Simulation summary

the PbNa6O5(100) surface in #107 (7.8 Å film) was studied in optB88-vdW, where its calculated E_g equals 0.15 eV.
Within PBEsol, a substitutional Mo impurity at the Fe site (Mo_{Fe}) in FeLiP in #129 (1 in 8) is found to have a lattice parameter a of 3.671 Å, a unit cell dimension c of 5.982 Å, an average distance from the dopant site to its 4 nearest neighbors of 2.357 Å and a relative change in volume per atom of 2.572 %.
Within PBE, the ordered Cd0.5Hg0.5Se(11-20) surface in #156 (6.5 Å film) is found to have an IP of 5.59 eV.
Within r²SCAN, the (11-20) surface of CoPtCu in P3m1 (6.6 Å film) is found to have an electron work function of 4.69 eV.
Within PBE, the neutral Si vacancy (V_{Si}) (site 1 of 8) in Sn3GeSi8 in #8 (36-atom cell, from the pure elements) (remark: doubtful: it includes the strain energy of another functional's geometry) is found to have an E_form of 1.06 eV.
Within PBE, a substitutional Br impurity at the S site (Br_{S}) (site 1 of 4) in MoWNb2S8 in #187 (1 in 24) (remark: doubtful: it includes the strain energy of another functional's geometry) is found to have a substitution energy E_sub of -0.23 eV.
Within r²SCAN, a (110)-oriented film of Au2La (about 8 Å thick, with In for the outermost Au) is found to have an electron work function of 3.45 eV.
A 2D slab of La2PI2 in #164 (1 layer) was studied in PET-MAD-S 1.6 (machine-learned potential) (remark: doubtful: it includes the strain energy of another functional's geometry), where its formation enthalpy equals -1.92 eV atom⁻¹.
Li3Cl2Br in #139 was studied in r2SCAN+D3(BJ), where its c44 equals 25.32 GPa, its isotropic Poisson ratio (VRH) equals 0.217, its isotropic aggregate V_P equals 5.000 km s⁻¹, its v_t (polycrystal) equals 3.007 km s⁻¹ and its Debye temperature Θ_D from the average sound velocity equals 380.5 K.
Within PBEsol, the neutral Ir vacancy (V_{Ir}) (next to 1 Al, 4 Be and 3 Ga) in AlGaIr4Be2 in #166 (32-atom cell, from the pure elements) is found to have an E_form of 2.00 eV.
The (11-20) surface of NbP in P-6m2 (11.6 Å film) was studied in PBEsol, where its electron work function equals 3.95 eV.
The neutral Cl vacancy (V_{Cl}) (next to 1 Ge and 1 Hg) in HgCs2GeCl6 in #38 (30-atom cell, from the pure elements) was studied in SevenNet-l3i5 (machine-learned potential), where its E_form equals 1.44 eV.